Calculated properties

Task: estimate the PBEsol result for As2CuMn3 [No. 99] (+3.6% uniaxial strain along [110], other dimensions held).
Answer: DOS within ~0.2 eV of EF 0.651 states/eV per atom, spin polarization ratio near the Fermi energy -46.90 %, largest local magnetic moment (spin contribution) 3.196 μB, strain energy Es 10.82 meV per atom and uniaxial stress (tension positive) 7.087 GPa

Task: estimate the PBE result for LaLuO3 [P3m1] (-0.8% biaxial strain in the (0001) plane) (remark: without LO-TO splitting).
Answer: top zone-centre optical mode 510 cm^-1

Task: estimate the PBEsol result for 6H-ZnS [P63mc] (-1.6% biaxial strain in the (0001) plane).
Answer: strain energy Es 5.302 meV per atom and avg. in-plane stress (+ = tension) -2.653 GPa

Task: estimate the r2SCAN result for marcasite-type osmium diphosphide (+1.6% uniaxial strain along [010]).
Answer: strain energy Es 6.236 meV per atom and uniaxial stress (tension positive) 8.267 GPa

Q: What does PBEsol give for ordered W0.75Mo0.25O3 [No. 75] (-3.6% biaxial strain in the (100) plane, other dimensions held)?
A: The mean nearest-neighbor separation is 1.826 Å, the shortest W–neighbor distance in the first coordination shell is 1.760 Å and the longest W bond length in the first coordination shell is 1.905 Å.

Q: What does vdW-DF2 give for Co3Ge3PtSi [No. 6]?
A: The DOS within ~0.2 eV of EF is 0.537 states/eV per atom.

Q: What does WC give for KNaPbN2 [P-4m2] (remark: doubtful)?
A: The DOS within ~0.2 eV of EF is 0.157 states/eV per atom.

Task: estimate the PBEsol result for MgZnSe2 [P3m1].
Answer: lattice parameter a 4.086 Å, c 6.712 Å, volumetric mass density 4.238 g/cm^3, mean nearest-neighbor separation 2.475 Å, shortest Mg–neighbor distance in the first coordination shell 2.528 Å and longest Mg bond length in the first coordination shell 2.583 Å

Task: estimate the PBEsol result for LaY2 [No. 187] (+1.2% uniaxial strain along [11-20]).
Answer: c 17.17 Å, volumetric mass density 5.382 g/cm^3, mean nearest-neighbor separation 3.519 Å, shortest Y–neighbor distance in the first coordination shell 3.468 Å, longest Y bond length in the first coordination shell 3.652 Å and average lateral strain -0.286 %

Task: estimate the SevenNet-l3i5+D3(BJ) (machine-learned potential) result for ordered InTe0.375Se0.375S0.25 [No. 6].
Answer: Hill-averaged shear modulus GH 10.24 GPa, Young's modulus (Voigt–Reuss–Hill average) 27.00 GPa and Poisson's ratio (Hill) 0.319

Task: estimate the LDA result for a sheet of MgCdBr4.
Answer: heat of formation -1.43 eV/atom

Task: estimate the PBE+D3(BJ) result for MoReTe4 [No. 8] (-1.5% uniaxial strain along [010]).
Answer: lattice parameter a 14.34 Å, b-axis lattice constant 3.338 Å, c 6.225 Å, volumetric mass density 8.982 g/cm^3, mean nearest-neighbor separation 2.690 Å and shortest Re–neighbor distance in the first coordination shell 2.655 Å

Task: estimate the PBE result for MgTe3 [No. 113].
Answer: volume 35.7 Å3/atom

Task: estimate the PBE result for Co3Fe5Pt2 [No. 123].
Answer: DOS within ~0.2 eV of EF 0.733 states/eV per atom, spin polarization ratio near the Fermi energy -57.25 % and largest local magnetic moment (spin contribution) 3.017 μB

Task: estimate the PBE result for Al2Co2Ti [No. 139] (+2% biaxial strain in the (001) plane, other dimensions held).
Answer: magnetic moment per atom 0.53 μ_B/atom

Task: estimate the optB88-vdW result for TaReS2Se2 [P3m1].
Answer: DOS within ~0.2 eV of EF 0.754 states/eV per atom

Q: What does r2SCAN+D3(BJ) give for In8TeS3Se4 [P3m1]?
A: The average electron effective mass is 0.14 m_0.

Q: What does SevenNet-l3i5 (machine-learned potential) give for CsGaOSe [No. 25] (at 4 GPa)?
A: The volume is 23.7 Å3/atom.

Task: estimate the PBEsol result for ordered AgGa0.5Al0.5O2 [No. 12].
Answer: volumetric mass density 7.200 g/cm^3, mean nearest-neighbor separation 2.065 Å, lattice parameter a 11.84 Å, b-axis lattice constant 2.885 Å, c 5.085 Å and β (conventional cell) 91.43 deg

Q: What does SevenNet-l3i5 (machine-learned potential) give for HfMoP2 [No. 164]?
A: The heat of formation is -0.90 eV/atom.

Task: estimate the r2SCAN result for ordered Hf0.5Ti0.5Si [No. 47].
Answer: volume 15.9 Å3/atom

Task: estimate the r2SCAN+rVV10 result for MoS4Sn [No. 74] (remark: doubtful: it includes the strain energy of another functional's geometry).
Answer: heat of formation -0.57 eV/atom

Task: estimate the PET-OMat-S (machine-learned potential) result for PdSnSb2 [R3m].
Answer: elastic stiffness constant C44 5.20 GPa, Poisson's ratio (Hill) 0.431, aggregate compressional wave velocity VP 3.109 km s⁻¹, speed of sound (shear waves, polycrystal) 1.082 km s⁻¹ and elastic Debye temperature θD 115.9 K

Q: What does PBE give for wurtzite GaAs [P63mc] (+3% biaxial strain in the (0001) plane, other dimensions held)?
A: The lowest zone-center optical phonon frequency (negative if imaginary) is 53.89 cm^-1.